c-BN:Ge (F-43m) with Ge_N on 6.25% of N sites, 5.3×10²¹ cm⁻³, periodic array of neutral dopants, at the undoped r2SCAN lattice, a competing form, site symmetry 3m | DFT (r2SCAN) (remark: not checked against measurements) | energy above the ground-state defect configuration with -43m site symmetry: 0.00 eV | ⟨dNN⟩ around Ge: 1.835 Å | minimum nearest-neighbor bond length d_min of Ge: 1.810 Å | largest first-shell Ge–neighbor separation: 1.909 Å | off-centre displacement of germanium: 0.04 Å | magnetic moment per dopant atom: 1 Bohr magnetons